DFT results

Crystal	Case	Method	Remark	Result
amorphous InGaZnO4 of low density (5.24 g/cm³)	metal atom (of those within 4 Å) whose 1s level changes most at interstitial H (charge +1)	HSE06 ΔSCF on r2SCAN geometries	not checked against measurements; a learned potential made the glass; most sites include a lasting rearrangement of the glass	1σ scatter in ΔEB(In 3d) over 7 sites where the atom is In 0.27 eV
In-Ga-Zn oxide (amorphous, 10:1:1 metal atomic ratio)	nearest metal to an H on metal at an O vacancy holding one H (charge -1; with two electrons trapped on metals)	r2SCAN ΔSCF	not checked against measurements; a learned potential made the glass; most sites may ionize in a larger cell; some sites aren't minima in HSE06; some sites include a lasting rearrangement of the glass; most sites are probably less stable than at charge +1	1σ scatter in ΔEB(In 3d) over 17 sites where the atom is In 0.24 eV
amorphous oxide of In and Ga in the atomic ratio 1:5	metal with a share of the trapped electrons at an O vacancy holding one H (charge -1; with two electrons trapped on metals)	r2SCAN ΔSCF	not checked against measurements; a learned potential made the glass; some sites may ionize in a larger cell; some sites include a lasting rearrangement of the glass; most sites are probably less stable than at charge +1	1σ scatter in ΔEB(In 3d) over 13 sites where the atom is In 0.31 eV